[r2SCAN+rVV10] fluorinated wurtzite ZnO(0001), with 5.6 bridging F per nm², etch step *ZnF + *O + HF(g) + H2O(g) → *ZnF-F + *O-H + H2O(g), where F is shared with Zn and Zn (HF splitting its H-F bond over ZnF and O, with H2O as the proton's relay), at a site with one O that starts bonded to Zn at 1.94, Zn at 2.01, Zn at 2.04 and Zn at 2.05 Å, 1.08 nm² cell (remark: the polar slab has an unscreened field; the saddle covers only a later part of the step; charges from the smooth valence density): q_Bader(reacting Zn) at the TS = 1.34 e, q_Bader(reacting F) at the TS = -0.80 e